Calculated properties

Q: What does r²SCAN-D4//ωB97X-D3(BJ) give for neutral loss of C₂H₄ on electron ionization of gaseous Ni(C₂H₄)(CO)₂ (products: Ni(CO)₂⁺ + C₂H₄ + 2 e⁻) (remark: not checked against measurements; the double hybrid and the other functionals disagree)?
A: The thermochemical onset at 0 K is 9.95 eV.

Q: What does r²SCAN+rVV10//rev-vdW-DF2 give for CH₃CH₂CH₂CH* → CH₃CH₂CH₂C* + H* on Co(0001) (remark: the same calculation in rev-vdW-DF2 missed its lab check)?
A: The transition-state energy relative to the adsorbed reactant is 0.22 eV.

Q: What does r2SCAN give for cubic CeO₂ (#225) (cubic fluorite, shear plane (111), shear direction [112̄], all other σij = 0) (remark: past the first instability in r2SCAN)?
A: The d_min(Ce–O) at peak stress (neighbor pairs of the unstrained lattice) is 2.23 angstrom, the d_max(Ce–O) at peak stress over pairs that are neighbors at zero strain is 2.73 angstrom, the shortest O–O bond length at peak stress among bonds present in the unstrained crystal is 2.48 angstrom and the maximum O-O distance at maximum stress among pairs that are neighbors at zero strain is 3.00 angstrom.

Task: estimate the DD-r²SCAN result for Mo at an interstitial site in monoclinic HfO₂ (spin-polarized, total moment 1 μB at charge state +5 and 2 μB at charge state +4) (remark: the spin is unsure; an unsure charge correction; such values missed their lab check).
Answer: Franck–Condon energy EFC in final charge state +5, from the ground-state geometry of initial charge state +4 0.97 eV, Huang–Rhys factor S for relaxation in charge state +5 from the geometry of charge state +4 21, effective phonon frequency ħΩ for charge state +5 in the +5/+4 configuration coordinate diagram 40 meV, Franck–Condon energy EFC in final charge state +4, from the ground-state geometry of initial charge state +5 1.00 eV, Huang–Rhys factor S for relaxation in charge state +4 from the geometry of charge state +5 22 and effective phonon frequency ħΩ for charge state +4 in the +5/+4 configuration coordinate diagram 39 meV